DFT results

| Formula | Space group | System | Functional | Remark | Result |
|---|---|---|---|---|---|
| intermetallic Cr2Mn | Cmcm, No. 63 | +0.8% biaxial strain in the (010) plane | WC | - | mean density of states in a window of roughly ±0.2 eV centred on E_F 1.249 states/eV per atom |
| VMoPd | P4/nmm | - | r²SCAN | - | mean density of states in a window of roughly ±0.2 eV centred on E_F 0.868 states/eV per atom |
| intermetallic Mg2Li | C2/c, No. 15 | - | GGA-PBEsol | - | mean density of states in a window of roughly ±0.2 eV centred on E_F 0.440 states/eV per atom; Drude ħω_p (rms average over x, y and z) 6.427 eV; (ρλ)_avg over directions 11.10 10⁻¹⁶ Ω m² |
| B2 CoSi | - | - | AM05 | - | mean density of states in a window of roughly ±0.2 eV centred on E_F 0.937 states/eV per atom; average v_F 2.594 10⁵ m/s; spin polarization near the Fermi level -46.97 %; maximum local spin moment 0.390 μ_B |
| intermetallic BaPt4Cd | F-43m, No. 216 | -2% biaxial strain in the (001) plane | GGA-PBEsol | - | mean density of states in a window of roughly ±0.2 eV centred on E_F 0.728 states/eV per atom; ΔE vs. the undeformed cell 10.04 meV atom⁻¹; mean biaxial stress (tension positive) -4.415 GPa |
| ordered In0.25Ga0.5Al0.25As | C2/m, No. 12 | - | LDA | - | mean density of states in a window of roughly ±0.2 eV centred on E_F 0.375 states/eV per atom |
| La2GaAl2Ge (lanthanum gallium aluminum germanide) | P-6m2, No. 187 | - | vdW-DF2 | - | mean density of states in a window of roughly ±0.2 eV centred on E_F 0.457 states/eV per atom |
| NbTi2AlB | P4/mmm | - | r2SCAN+SOC | - | mean density of states in a window of roughly ±0.2 eV centred on E_F 0.562 states/eV per atom |
| Hf3Se2 (hafnium selenide) | I4/mmm, No. 139 | +0.5% uniaxial strain along [110] | HSE06+D3(BJ) | - | mean density of states in a window of roughly ±0.2 eV centred on E_F 0.260 states/eV per atom; ΔE vs. the undeformed cell 0.492 meV atom⁻¹; tension-positive uniaxial stress 1.540 GPa |
| ZrHf2TaN4 (zirconium hafnium tantalum nitride) | P2/m, No. 10 | on the lattice of ZrTi2TaN4 | r2SCAN+rVV10 | - | mean density of states in a window of roughly ±0.2 eV centred on E_F 0.306 states/eV per atom |
| LaCr2Si2C | P4/mmm | +1% uniaxial strain along [001] | LDA | - | mean density of states in a window of roughly ±0.2 eV centred on E_F 0.730 states/eV per atom; ΔE vs. the undeformed cell 1.086 meV atom⁻¹; tension-positive uniaxial stress 2.546 GPa |
| intermetallic CaAl3Zn | I4mm, No. 107 | - | LAK | - | mean density of states in a window of roughly ±0.2 eV centred on E_F 0.190 states/eV per atom |
| intermetallic SrPt3Al2 | P6/mmm, No. 191 | - | LDA | - | mean density of states in a window of roughly ±0.2 eV centred on E_F 0.281 states/eV per atom |
| CaCo2Ge2 | I4/mmm | - | GGA-PBEsol | - | mean density of states in a window of roughly ±0.2 eV centred on E_F 0.447 states/eV per atom; Drude ħω_p (rms average over x, y and z) 3.763 eV; unscreened plasma energy in the basal plane 3.317 eV; ħω_p,c 4.526 eV; (ρλ)_avg over directions 16.72 10⁻¹⁶ Ω m²; resistivity–mean free path product in the basal plane 19.29 10⁻¹⁶ Ω m² |
| intermetallic CdIn5 | P4/mmm, No. 123 | - | MS2 | - | mean density of states in a window of roughly ±0.2 eV centred on E_F 0.458 states/eV per atom |
| TiZrB4 | P6/mmm | - | LDA | - | mean density of states in a window of roughly ±0.2 eV centred on E_F 0.130 states/eV per atom |
| intermetallic TiAu4 | I4/m, No. 87 | -0.75% uniaxial strain along [100] | r2SCAN-L | - | mean density of states in a window of roughly ±0.2 eV centred on E_F 0.725 states/eV per atom; ΔE vs. the undeformed cell 0.215 meV atom⁻¹; tension-positive uniaxial stress -0.535 GPa |
| YPdP (yttrium palladium phosphide) | P63/mmc, No. 194 | +3% biaxial strain in the (0001) plane | GGA-PBEsol | doubtful: the average over energy may be far from the value at the Fermi level itself, and can even change the other way | mean density of states in a window of roughly ±0.2 eV centred on E_F 0.368 states/eV per atom |
| Ti4C3 | Cmmm | - | vdW-DF-cx | - | mean density of states in a window of roughly ±0.2 eV centred on E_F 0.446 states/eV per atom |
| ZrCoNiSi2 (zirconium cobalt nickel silicide) | I-4m2, No. 119 | - | HISS | - | mean density of states in a window of roughly ±0.2 eV centred on E_F 0.225 states/eV per atom; spin polarization near the Fermi level 15.95 %; shear modulus (VRH average) 109.0 GPa; modulus of elasticity (Hill average) 271.2 GPa; C11 300.9 GPa; C12 102.0 GPa |
| Al4N2PAs | Pmm2, No. 25 | - | HSE | - | mean density of states in a window of roughly ±0.2 eV centred on E_F 0.074 states/eV per atom |
| ZrAs (zirconium arsenide) | P63/mmc, No. 194 | started as NiAs type | MS1 | - | mean density of states in a window of roughly ±0.2 eV centred on E_F 0.537 states/eV per atom; average v_F 4.639 10⁵ m/s; E − E(P63/mmc) 68.52 meV atom⁻¹ |
| In3N2As | I-4m2, No. 119 | - | HSE | - | mean density of states in a window of roughly ±0.2 eV centred on E_F 0.109 states/eV per atom |
| TiRuAuPt | Pmmm | on the lattice of TiRuIrPt | r²SCAN | - | mean density of states in a window of roughly ±0.2 eV centred on E_F 0.629 states/eV per atom; average v_F 3.562 10⁵ m/s; Drude ħω_p (rms average over x, y and z) 4.349 eV; (ρλ)_avg over directions 11.21 10⁻¹⁶ Ω m² |